DFT-r2SCAN run on cadmium hafnium tin oxide Cd2HfSnO6 (No. 146), -1.5% biaxial strain in the (0001) plane (remark: without LO-TO splitting) finished: ω_max(Γ) = 765 cm^-1
DFT-HSE06 run on calcium manganese chromium selenide CaMnCr4Se8 (No. 216) (remark: without LO-TO splitting) finished: ω_max(Γ) = 289 cm^-1